First-principles data

r2SCAN gives Ba2In6Pt in P-3m1, trigonal an imaginary part of the dielectric constant due to interband transitions at 3 eV of 10 and an imaginary part of the dielectric constant due to interband transitions at 5 eV of 4.8.